Simulation summary

Bi₃SbTe₆ (No. 166), Znᵢ defect, chemically ordered alloy
functional: r2SCAN+rVV10
QTAIM charge of the Zn atom with the defect in the +2 charge state: 0.55 e
QTAIM charge of the Zn atom with the defect in the 0 charge state: 0.44 e

stibnite Sb2S3 (Pnma), Zn on Sb's site, on the 4c site with 6 S neighbours at a mean 2.84 Å
functional: r2SCAN+rVV10
QTAIM charge of the Zn atom with the defect in the +1 charge state: 0.97 e
QTAIM charge of the Zn atom with the defect in the -1 charge state: 0.93 e